DFT results

HSE06 hybrid DFT run on monoclinic ZrO2 (P21/c), F on O's site next to a vacancy of O, charge 0, spin 1/2, on the O site with 4 Zr at a mean 2.21 Å and the O site with 3 Zr at a mean 2.09 Å, about C1 symmetry, nucleus: Zr with 7 O at 2.04 to 2.29 Å, 5.81 Å from the atom with the most spin (remark: hardly checked against measurements for such a metal; much of the isotropic part may be the PAW potential's error; the isotropic part is numerically unsure by about 3 MHz; the orbital term is left out, and may be large; the isotropic part lacks core polarization) finished: isotropic ⁹¹Zr HFCC = -8.76 MHz
HSE06 hybrid DFT run on ordered Hf0.5Zr0.5O2 (Pc), N_O, polar orthorhombic phase, Hf and Zr in alternate (001) planes, charge +2, spin 1/2, on the O site with 2 Hf and 1 Zr at a mean 2.11 Å, about C1 symmetry, nucleus: Zr with 6 O at 2.05 to 2.23 Å and 1 N at 2.22 Å, 2.22 Å from the atom with the most spin (remark: the isotropic part is numerically unsure by about 3 MHz; the isotropic part lacks core polarization) finished: isotropic ⁹¹Zr HFCC = 6.68 MHz